DFT results

crystal; symmetry; system; theory; result
ordered Pd₂In₀.₅Ga₂.₅; Cm; -; PET-OMat-S (machine-learned potential); volume per atom 17.6 Å³/atom
CuAl2-type AgIn₂; -; +1.5% strain applied along the [001] axis; DFT (LDA); density of states within about 0.2 eV of the Fermi energy 0.373 states/eV per atom
Mg2HgZnSe3S; Cm; at 3 GPa; hybrid DFT (HSE06); "calculated lowest direct band-gap energy E_dir 2.392 eV; directionally averaged hole effective mass (harmonic mean) 0.399 m₀"
C₂H₄N₂S₂; P2₁/c; P = 1 GPa; r²SCAN+D4; volume per atom 11.4 Å³/atom